Calculated properties

| Formula | Symmetry | Functional | Volume per atom [Å3/atom] |
|---|---|---|---|
| Ti2TlC MAX phase | - | r²SCAN | 15 |
| Li3P11 | Cm | rev-vdW-DF2 | 20 |
| Ra2CuSeO6 | I4/mmm | HSE06 | 14 |
| Ba2CaP2 | P21/c | r²SCAN+rVV10 | 33 |